First-principles data

vdW-DF-cx gives hexagonal PbCuLa (P6₃mc, #186) (-0.75% (101̄0) biaxial strain) a density of states within about 0.2 eV of the Fermi level of 0.211 states/eV per atom.
r2SCAN gives trigonal Al₂CuNi₃ (P3m1, #156) (+2.4% (112̄0) biaxial strain) a density of states within about 0.2 eV of the Fermi level of 0.718 states/eV per atom and a mean in-plane stress, positive in tension of 6.864 GPa.
PBEsol predicts that CrFe2Si3 (Cmmm) has a density of states within about 0.2 eV of the Fermi level of 0.730 states/eV per atom, a spin polarisation near the Fermi level of -2.99 %, a shear modulus (Hill average) of 103.3 GPa, a Young's modulus (Hill average) of 258.3 GPa, a largest spin moment on one atom of 1.436 μB and a magnetocrystalline anisotropy (positive for an easy axis) of -0.037 meV/atom.
LDA predicts that tetragonal In₄ZnPd (P4/mmm, #123) has a density of states within about 0.2 eV of the Fermi level of 0.335 states/eV per atom, a shear modulus (Hill average) of 30.30 GPa, a Young's modulus (Hill average) of 80.45 GPa, an elastic constant C11 of 122.5 GPa, an elastic constant C12 of 59.77 GPa and an elastic constant C13 of 57.20 GPa.
HSE06 gives tetragonal Al₅Zn₃Sr₂ (P4̄m2, #115) ((110)-plane biaxial strain: +3%, cell clamped out of plane) (remark: doubtful) a density of states within about 0.2 eV of the Fermi level of 0.318 states/eV per atom.
r2SCAN predicts that trigonal NiCo₂Fe₃ (P3̄m1, #164) has a density of states within about 0.2 eV of the Fermi level of 1.152 states/eV per atom, a spin polarisation near the Fermi level of -76.14 % and a largest spin moment on one atom of 3.057 μB.
LDA gives Ni3Pt2Ga (Cmmm) a density of states within about 0.2 eV of the Fermi level of 1.223 states/eV per atom.
r2SCAN gives trigonal Ni₂Co₅Mn₃ (P3m1, #156) (same cell size and shape as Mn₃Co₅Pd₂) (remark: doubtful) a density of states within about 0.2 eV of the Fermi level of 0.953 states/eV per atom and a largest spin moment on one atom of 3.485 μB.
vdW-DF-cx predicts that cubic HgV (Pm3̄m, #221) (remark: not the ground state) has a density of states within about 0.2 eV of the Fermi level of 1.519 states/eV per atom, a mean Fermi velocity of 2.686 10⁵ m/s, a spin polarisation near the Fermi level of 30.46 % and a largest spin moment on one atom of 2.118 μB.
vdW-DF-cx gives tetragonal Pd₂Ir₂SbAs (P4mm, #99) a density of states within about 0.2 eV of the Fermi level of 0.148 states/eV per atom.
HSE03 predicts that tetragonal Cu₃Fe (I4/mmm, #139) has a density of states within about 0.2 eV of the Fermi level of 0.206 states/eV per atom, a spin polarisation near the Fermi level of 17.90 % and a largest spin moment on one atom of 3.474 μB.
WC predicts that cubic iron monosilicide (F4̄3m, #216) has a density of states within about 0.2 eV of the Fermi level of 1.541 states/eV per atom, a mean Fermi velocity of 2.006 10⁵ m/s, a spin polarisation near the Fermi level of -68.11 % and a largest spin moment on one atom of 1.058 μB.
HSE06 gives rhombohedral In₄CuNi₂ (R3̄m, #166) (same cell size and shape as Ni₂AuIn₄) a density of states within about 0.2 eV of the Fermi level of 0.377 states/eV per atom.
r2SCAN predicts that cubic AgNi₄Ti (F4̄3m, #216) (under 10 GPa) has a density of states within about 0.2 eV of the Fermi level of 0.598 states/eV per atom.
HSE06 gives orthorhombic Ni₂PdCo₃ (Amm2, #38) a density of states within about 0.2 eV of the Fermi level of 0.344 states/eV per atom, a spin polarisation near the Fermi level of -39.74 % and a largest spin moment on one atom of 2.246 μB.
rev-vdW-DF2 predicts that monoclinic VHf₂S₂Se₄ (Cm, #8) (-1% (001) biaxial strain) has a density of states within about 0.2 eV of the Fermi level of 0.468 states/eV per atom, a spin polarisation near the Fermi level of 76.50 %, a largest spin moment on one atom of 1.127 μB, an energy relative to the unstrained cell of 1.669 meV/atom and a mean in-plane stress, positive in tension of -1.258 GPa.